few-layer MoSe2 (N = 4) stacked as AbA–BaB–AcA–CaC, site order: bottom to top, uppercase = anion / rev-vdW-DF2 (remark: not checked against measurements) / van der Waals gap between the facing atomic planes of layers 1 and 2 from the bottom 3.163 Å / van der Waals gap between the facing atomic planes of layers 2 and 3 from the bottom 3.156 Å / van der Waals gap between the facing atomic planes of layers 3 and 4 from the bottom 3.162 Å
amorphous HfO2 with 6.7 OH per 100 Å² of surface, reaction O-H* + Ru(C6H6)(chd) → O-Ru(chd)(C6H6·H)* (Ru(C6H6)(chd) = (benzene)(1,3-cyclohexadiene)ruthenium), 1.19 nm² surface unit cell / r²SCAN+rVV10 (remark: one patch of a glass that a learned potential made) / H–C separation at the saddle point for the bond that forms 1.33 Å / Ru–O separation at the saddle point for the bond that forms 2.20 Å / O–H separation at the saddle point for the bond that breaks 1.31 Å / lower bound on ν_imag of the transition state 1149 cm⁻¹
the gas-phase dissociative ionization e⁻ + Mo(iPrCp) → Mo⁺ + iPrCp + 2 e⁻ / PBE0-D3(BJ)//ωB97X-D3(BJ) (remark: not checked against measurements) / minimum energy thermochemically required for the reaction at 0 K 9.33 eV
a-Ga-Zn-O (cation ratio Ga:Zn = 1:1), Ga atom (bonded to 4 O; to 5 O without the defect; 2.45 Å from the defect) at an O vacancy holding one H (charge +1; as H on metal; the missing O was bonded to 2 Ga and 2 Zn; nearest metals Zn at 1.8 Å, Zn at 2.0 Å, Ga at 2.5 Å, Zn at 3.0 Å and Ga at 3.0 Å) / LAK on r²SCAN geometries (remark: such values missed their lab check; a learned potential made the glass) / C_Q(⁷¹Ga) -16.8 MHz
zinc oxide, Hf incorporated on the Zn sublattice (Hf_Zn), charge-state-specific ground-state geometry / DD-r²SCAN (remark: not checked against measurements) / relaxation volume in charge state +2 with the Fermi level at the valence band maximum 11.8 Å3 / relaxation volume for q = +2, E_F at the CBM 16.8 Å3 / ∂E^f/∂ε_biax, (001) plane, tensile ε > 0, q = +2, E_F = VBM -198 meV/% / strain coefficient of the formation energy for uniaxial stress along [100], tension positive, charge state q = +2, E_F = VBM -54 meV/%
ZnInGaO4 (R3m), Al on Zn's site, ordered model, charge +1, no free-carrier scattering, averaged over directions / PBEsol (partly with r²SCAN force constants) + T-matrix and Boltzmann transport (remark: the same calculation in r2SCAN missed its lab check on dopants that give free carriers; the defect's scattering is probably a little low; the real, disordered material conducts heat much less well) / phonon thermal conductivity at room temperature and a defect density of 1 × 10¹⁷ cm⁻³ 23.2 W m-1 K-1 / lattice thermal conductivity at room temperature for a defect concentration of 1 × 10¹⁸ cm⁻³ 23.2 W m-1 K-1 / lattice thermal conductivity κ_l (300 K, 1e19 defects/cm³) 23.0 W m-1 K-1 / κ_ph (T = 300 K, N_def = 1 × 10²⁰ cm⁻³) 21.2 W m-1 K-1 / phonon thermal conductivity at room temperature and a defect density of 1 × 10²¹ cm⁻³ 14.9 W m-1 K-1
amorphous In-Ga-Zn oxide (In:Ga:Zn = 2:1:1), nearest metal to an H on metal at an O vacancy holding one H (charge -1; with two electrons trapped on metals) / LAK on r²SCAN geometries (remark: such values missed their lab check; a learned potential made the glass; most sites may ionize in a larger cell; some sites aren't minima in HSE06; some sites include a lasting rearrangement of the glass; most sites are probably less stable than at charge +1) / average absolute value of e²qQ/h (C_Q) for ⁷¹Ga at 6 such sites occupied by gallium 20.8 MHz / lower end of the range of unsigned ⁷¹Ga quadrupole couplings C_Q at 6 such gallium sites 13.5 MHz / ⁷¹Ga QCC magnitude (C_Q), max. of 6 sites where the metal is Ga 27.9 MHz / 1σ spread in the absolute ⁷¹Ga quadrupole coupling constant C_Q across 6 sites where the atom is Ga 5.8 MHz
Al(CH3)(ad) + H(ad) → Al(ad) + CH4(ad) on Al/Rh-terminated RhAl(110) / optB88-vdW//rev-vdW-DF2 (remark: the same calculation in rev-vdW-DF2 missed its lab check) / barrier height from the separately adsorbed reactants 1.91 eV
RuH(PF3)3 adsorbed on Ru/Si-terminated CsCl-type RuSi(110) / r²SCAN+rVV10//rev-vdW-DF2 (remark: the same calculation in rev-vdW-DF2 missed its lab check) / formation energy (reference phases: Ru(s), HF(g), PH3(g), H2(g)) -8.99 eV
ordinary-density a-SiO2 constructed with a bond-switching algorithm, one Kr atom, at the saddle point of the hop through one cell's limiting aperture, a ring window of 7 Si and 7 O atoms, centered 2.27 Å from the closest atom of the undeformed glass, nearest contact Kr–O 2.65 Å / r²SCAN+rVV10 (remark: the glass is a bond-switching model) / harmonic vibrational frequency of the guest's highest mode with the glass atoms frozen 170 cm⁻¹ / 2nd highest harmonic normal-mode frequency of the gas species with the glass network fixed 150 cm⁻¹
wurtzite Al0.75Sc0.25N with Y on 8.33% of the cation sites, (0001) film at -3% biaxial strain, one quasi-random Al32Sc12Y4N48 cell, lowest unconstrained path found for polarization reversal in 48 formula units / DFT (LDA) (remark: not checked against measurements) / ferroelectric switching energy barrier 68.2 meV per formula unit
Si(111) with one H bonded to every outermost Si atom, etch step (*Si)Ge(OH)3 + H2O(g) → *SiH + Ge(OH)4(g) (H2O breaking the last Ge-Si back bond), surface unit cell of 1.15 nm² / ωB97M-V//r²SCAN+rVV10 (remark: r2SCAN+rVV10 missed its lab check on barriers) / energy barrier from the adsorbed state 2.11 eV / energy of the transition state relative to the isolated reactants 1.65 eV / activation energy of the reverse reaction, measured from the adsorbed products 1.68 eV
bare Rh(111), C atom (bonded to H and 2 C, and to Rh of the surface; one of 2 alike) of intact adsorbed MgCp2, coverage 1.01 per nm² / RPBE ΔSCF on r²SCAN+rVV10 geometries (remark: its lab check passed, but had no case like this; partly dissociated, with a bond stretched by over 18%; at best metastable, as a reacted form is lower) / C 1s core-level binding energy relative to E_F (calibrated against one experimental peak) 283.97 eV
reaction HfH2(g) → HfH(g) + H(g) / PBE0-D3(BJ)//ωB97X-D3(BJ) (remark: not checked against measurements) / dissociation energy at 0 K 2.91 eV
aqueous conversion of [Hf(O2)(OH)4(H2O)]²⁻ (distorted pentagonal bipyramidal, singlet, ligand bound by 2 O) to [Hf(O2)(OH)4]²⁻ (trigonal prismatic, singlet, ligand bound by 2 O), balanced by liquid water; ligand, in any protonation state: peroxide / ωB97M-V/SMD//B3LYP-D4 with no outer waters (remark: not checked against measurements) / ΔG⦵ at 25 °C -5.8 kJ mol⁻¹
amorphous multicomponent oxide with In, Ga and Zn cations in a mole ratio of 3:2:1, O atom (bonded to 1 In, 1 Ga and 1 Zn; 3.29 Å from the defect) at interstitial H (charge +1; as a hydroxyl; nearest metals Ga at 2.4 Å, Zn at 2.5 Å, Ga at 3.1 Å, In at 3.2 Å and Zn at 3.7 Å) / HSE06 on r²SCAN geometries (remark: such values missed their lab check; a learned potential made the glass) / electric quadrupole coupling constant C_Q of the O-17 nucleus 5.40 MHz
Wulff shape of tetragonal (P42/nmc) ZrO2, indexed on the primitive cell, bare, built from the faces (001), (100), (101), (110), (112) / r²SCAN+rVV10 (remark: not checked against measurements) / area share of the (101) faces 78 % / area share of the (001) faces 8 % / area share of the (110) faces 5 % / area share of the (100) faces 8 % / area share of the (112) faces 0.0 %
beta-silicon carbide, Zn incorporated on the C sublattice (Zn_C), charge state +1, 3 unpaired electrons, free-carrier scattering neglected, defect concentration 1 × 10²⁰ cm⁻³ / PBEsol (partly with r²SCAN force constants) + T-matrix and Boltzmann transport (remark: the same calculation in r2SCAN missed its lab check on dopants that give free carriers; the defect's scattering is probably a little low; leaves out scattering by the defect's spin or reorientation; from a small supercell, whose images affect the defect strongly) / average phonon-defect scattering rate at 2 THz due to force-constant changes only 0.25 ns⁻¹ / average phonon-defect scattering rate at 3 THz due to force-constant changes only 1.5 ns⁻¹ / average phonon-defect scattering rate at 4 THz due to force-constant changes only 7.5 ns⁻¹ / average phonon-defect scattering rate at 6 THz due to force-constant changes only 250 ns⁻¹ / average phonon-defect scattering rate at 8 THz due to force-constant changes only 140 ns⁻¹ / average phonon-defect scattering rate at 12 THz due to force-constant changes only 110 ns⁻¹
bare Cu(111), tetrakis(dimethylamido)hafnium adsorbed on a full inhibitor layer of benzenethiol (bound by PhSH → C6H5S* + ½ H2; 5.4 per nm²), 1.48 nm² cell / r²SCAN+rVV10 (remark: not checked against measurements) / energy of molecular adsorption, with negative values meaning bound -0.65 eV
CoSi2 (Fm-3m), fluorite-type structure, in compression along [110], other stresses relaxed / DFT-PBEsol (remark: past the first instability in r2SCAN) / compressive true stress σ_true at 16% compressive strain 15.8 GPa / compressive true stress σ_true at 18% compressive strain 18.3 GPa / compressive true stress σ_true at 19% compressive strain 19.7 GPa / compressive true stress σ_true at 20% compressive strain 19.2 GPa / compressive true stress σ_true at 20.5% compressive strain 18.2 GPa / compressive true stress σ_true at 21% compressive strain 16.3 GPa
gallium arsenide (No. 216), (110) antiphase boundary, with in-plane displacement from the ideal configuration, n-type, carrier density 2×10²⁰ cm⁻³ / LDA on r²SCAN geometries (remark: not checked against measurements) / fault energy per unit area 424 mJ/m²
the reaction IrF6* + AlH3* → IrF5* + AlH3F* on Al/Ir-terminated IrAl(110) / RPBE//rev-vdW-DF2 (remark: this method puts whole depositions too far uphill; the surface itself rearranges; a bond is so stretched that an adsorbate may be little more than its pieces) / reaction energy for separately adsorbed reactants and products -3.39 eV
hexagonal HfRuP, single-crystalline, (0001) top surface, I ∥ [11-20], specularity parameter p = 0 at all surfaces / PBEsol + a Boltzmann size-effect model (remark: not checked against measurements; its bulk resistivity comes from a calculation that missed its lab check; the lattice has imaginary phonons at 295 K in one or more functionals; the mean free path is too short for Boltzmann transport to be reliable) / resistivity of a 5 nm wide square wire at 295 K 503 μΩ·cm / resistivity of a 10 nm wide square wire at 295 K 462 μΩ·cm / resistivity of a 20 nm wide square wire at 295 K 442 μΩ·cm
β-Si3N4(0001) surface with 6.0 NH2 and 6.0 NH groups per nm², surface N atom (bonded to 2 H, and to C of the adsorbate; accepting an H bond from N; 0.7 Å above the adsorbate-free surface's top heavy atom) beside reacted W(CO)6 (turned into C6H2NO6W (with NH2 from the slab, on Si)), surface coverage 0.67 nm⁻² / PBEsol ΔSCF on r²SCAN+rVV10 geometries (remark: its lab check passed, but had no case like this; other products may be lower) / N 1s binding energy (referenced to the vacuum level of the adsorbate-free surface, calibrated to one measured line) 403.65 eV / binding energy offset of the nitrogen 1s photoemission peak from the substrate's own peak 3.10 eV